{"formula": "PbTiN2", "sg": "No. 129", "xc": "PET-OMAD-S (machine-learned potential)", "C11 [GPa]": 220.9, "C12 [GPa]": 127.0, "C13 [GPa]": 83.15, "C33 [GPa]": 218.0, "C44 [GPa]": -125.9}
{"formula": "Ti5NbC3N3", "sg": "No. 8", "case": "-2.4% axial strain in the [100] direction", "xc": "BLYP", "density of states within about 0.4 eV of the Fermi energy [states/eV per atom]": 0.347}
{"formula": "zircon lutetium orthovanadate", "case": "+4.5% uniaxial deformation along [001], cell otherwise fixed", "xc": "DFT (r2SCAN)", "lowest optical phonon frequency at Γ (imaginary shown as negative) [cm^-1]": 83.70}
{"formula": "Ag3In4", "sg": "No. 139", "case": "(001) biaxial strain, ε = -1.5%", "xc": "PET-OMat-S (machine-learned potential)", "strain energy [meV/atom]": 2.075, "direction-averaged in-plane stress σip (positive for tension) [GPa]": -1.116}
{"formula": "Ti4VCN4", "sg": "No. 71", "case": "(001) biaxial strain, ε = -0.5%", "xc": "DFT (PBEsol)", "computed E_gap [eV]": 0.00}
{"formula": "YScInAlO6", "sg": "R3", "case": "+3% uniaxial strain along [1-100]", "xc": "DFT (PBE)", "average electron effective mass [m_e]": 0.45}
{"formula": "AgAlW2O8", "sg": "No. 13", "xc": "DFT (r2SCAN)", "a [Å]": 10.00, "cell length b [Å]": 5.654, "unit cell dimension c [Å]": 4.892, "density [g cm⁻³]": 7.571, "average nearest-neighbour interatomic distance [Å]": 1.870, "∠(a, c) of the conventional cell [deg]": 90.13}
{"formula": "Ni2MnGa", "sg": "Fm-3m", "case": "+1.5% uniaxial strain along [111], other dimensions held", "xc": "DFT (PBEsol)", "average nearest-neighbour interatomic distance [Å]": 2.478, "shortest Ni–neighbor distance in the first coordination shell [Å]": 2.477, "distance from nickel to the furthest atom in its first coordination sphere [Å]": 2.514}